2H-MoS2, Re replacing Mo by r2SCAN+rVV10 -> Bader charge of the Re atom (defect charge +1) 1.06 e, Bader charge of the Re atom (defect charge 0) 1.04 e, Bader charge of the Re atom (defect charge -1) 0.99 e